DFT results

SnGeSi10 [No. 25]; HSE; computed widest gap near the Fermi level 0.800 eV; computed gap between filled and empty levels 0.800 eV
ScPtAgIn, (110) film, about 12 Å thick; GGA-PBEsol; work function 4.2 eV
stannite silver zinc tin sulfide, point defect Lu_Ag, 1 in every 8 substituted; HSE; computed widest gap near the Fermi level 0.898 eV; computed gap between filled and empty levels 0.000 eV
Cs2VF4 [No. 139]; PET-OMat-S (machine-learned potential) (remark: not the ground state); volume 20 Å³ per atom
SrGaSi [No. 187], point defect Al_Ga, 1 in every 8 substituted; r²SCAN; density of states within about 0.4 eV of the Fermi level 0.336 states/eV per atom
TaCrGaC [No. 164], point defect Se_C (next to 6 Cr), 1 in every 8 substituted; HSE; density of states within about 0.4 eV of the Fermi level 0.380 states/eV per atom
KAuC2 [P4/mmm], (110) surface, 14.9 Å film; rVV10; electron affinity 3.3 eV
SrRh2Bi2 (010) surface [No. 11], 9.5 Å thick; r²SCAN; surface energy 0.7 J/m²
Ge2Si3C3 [Pm], Ga substituting for Ge (site 2 of 2), 1 in 8; HSE; substitution energy -1.4 eV
4Hb-TaS2 [P63/mmc], Sb substituting for Ta (site 1 of 2), 1 in 12; HSE06+D3(BJ) (remark: doubtful: it includes the strain energy of another functional's geometry); substitution energy 4.3 eV
RhNiZn2 [No. 123], point defect Ni_Zn^0, 32-site supercell; r²SCAN; mean outward shift of the defect site's first shell of neighbours -0.023 Å; largest shift of a host atom 0.037 Å
Y11ScPd2Ni2 [P1], middle pair; r²SCAN; interaction energy of the pair (negative for attraction) -0.087 eV
Mg8YAg4 [C2/m], Zn substituting for Mg (12-fold site), 1 in 16; rev-vdW-DF2 (remark: doubtful: it includes the strain energy of another functional's geometry); substitution energy -0.1 eV
Ti2Rh [I4/mmm], Ta substituting for Rh, 1 in 9; GGA-PBEsol; density of states within about 0.4 eV of the Fermi level 0.891 states/eV per atom
wurtzite zinc selenide, point defect Ge_Zn, 1 in every 18 substituted; HSE; lattice constant a 4.047 Å; lattice constant c 6.661 Å; mean distance from the doped site to its 4 nearest neighbours 2.687 Å; change in volume per atom 1.851 %
NiCu2Al2, (010)-cut slab, approximately 7 Å in thickness, {001}-oriented in the parent tetragonal frame, indium in place of the outermost aluminum; HSE; computed band gap 0.0 eV
TaW2Mo5 [No. 139], point defect Zr_W, 1 in every 8 substituted; OFR2 (remark: doubtful: it includes the strain energy of another functional's geometry); substitution energy 0.0 eV
Y5Sb3 [P63/mcm], In substituting for Sb, 1 in 12; AM05; density of states within about 0.4 eV of the Fermi level 0.804 states/eV per atom
NbW2Mo (110) surface [No. 216], 6.7 Å thick; HSE12; work function 4.8 eV
NaAgF4 [No. 140]; DD-PBE0 (remark: doubtful); computed widest gap near the Fermi level 5.172 eV
Nb3Mo3PtAl [No. 146], point defect V_Pt^0, relative to the pure elements, supercell of 32 atoms; GGA-PBEsol; defect formation energy 4.4 eV
Au4Cu5 [No. 139], point defect Pt_Cu (next to 6 Au and 6 Cu), 1 in every 15 substituted; r²SCAN; density of states within about 0.4 eV of the Fermi level 0.271 states/eV per atom
BaCa3Pd [I4mm], neutral Ca vacancy (5-fold site), 25-atom cell; TM; computed gap between filled and empty levels 0.000 eV
K2PtSb2 (100) surface [No. 63], 6.9 Å thick; r²SCAN; mean distance to the nearest neighbour 2.935 Å; distance between the film's outermost nuclei 4.930 Å; shortest distance between two atoms 2.643 Å
CaMnOS [No. 36], point defect Mn_i^0, relative to the pure elements, supercell of 32 atoms; r²SCAN (remark: not the ground state); defect formation energy 3.0 eV
Sc5Ag4Zn [No. 123]; HISS; density of states within about 0.2 eV of the Fermi level 0.524 states/eV per atom
La2Pd2Bi [P4/mbm], neutral Bi-on-Pd antisite, 30-atom cell, from the pure elements; mBEEF (remark: doubtful: it includes the strain energy of another functional's geometry); defect formation energy 0.5 eV
LaRu2Ge2 (100) surface [No. 139], 6.4 Å thick; HSE12s (remark: doubtful: it includes the strain energy of another functional's geometry); surface energy 2.0 J/m²
Nb5Mn4Ru [No. 123]; r²SCAN; bulk modulus 236 GPa
Ag4CuS2 [No. 166]; DFT-LDA (remark: doubtful: it includes the strain energy of another functional's geometry); energy of formation 0.0 eV per atom
ordered HfS1.5Se0.5 [No. 6], point defect Hf_i^0, relative to the pure elements, supercell of 24 atoms; HSE06+D3(BJ) (remark: doubtful: it includes the strain energy of another functional's geometry); defect formation energy -0.9 eV
chalcopyrite CuBSe2 [I-42d], Cr substituting for B, 1 in 10; HSE; computed widest gap near the Fermi level 1.356 eV; computed gap between filled and empty levels 0.478 eV; net spin moment of the cell 3 μB; largest spin moment on one atom 3.159 μB